First-principles data

Within HSE12, the (1 1 0) surface of tetragonal Cr₈Ru (I4/mmm) (12.1 Å thick film) (remark: doubtful: it includes the strain energy of another functional's geometry) is found to have a surface energy of 4.2 J/m2.